DFT results

Calculations on Cmc21 Al4CO4(010) on P63/mmc WS2(0001) with r2SCAN+rVV10 with HSE06 band edges yield a valence offset (film less substrate) of -2.93 eV and a conduction offset (film less substrate) of 0.774 eV. Calculations on P-6m2 NbN(10-11) on P63/mmc AlTi4N3(0001) with r2SCAN+rVV10 yield a work of separation of 3.96 J/m², a shortest distance across of 2.56 Å and a contact potential of -1.38 eV. With r2SCAN+rVV10 with HSE06 band edges, we obtain for P21/c Sr2B2O5(101) on Cmcm Ta3N5(001) a valence offset (film less substrate) of -2.34 eV and a conduction offset (film less substrate) of 1.59 eV. Calculations on P6/mmm CoSn(10-10) on top of Fm-3m TaN(100) with r2SCAN+rVV10 yield a work of separation of 2.19 J/m², a shortest distance across of 1.87 Å and a contact potential of 1.23 eV. Calculations on F-43m GaAs(110)/P6$_{3}$/mmc Al$_{5}$C$_{3}$N(0001) with r2SCAN+rVV10 with HSE06 band edges yield a valence offset (film less substrate) of 0.192 eV and a conduction offset (film less substrate) of -0.803 eV. Calculations on Fd-3m HfMo2(110) on Pnma YScO3(100) with r2SCAN+rVV10 (remark: this method failed a lab check: work of separation) yield a work of separation of 2.51 J/m². Calculations on Pnma Bi$_{2}$S$_{3}$(100) with a Pm-3m NdZn(100) overlayer with r2SCAN+rVV10 with HSE06 band edges (remark: this method failed a lab check: a barrier's change between two metals on one substrate; 4f levels left out) yield an electron barrier of -0.337 eV and a hole barrier of 1.96 eV. Calculations on Fm-3m NdTe(100) on top of Fm-3m BaO(100) with r2SCAN+rVV10 yield a shortest distance across of 2.24 Å and an interface dipole of 2.72 eV.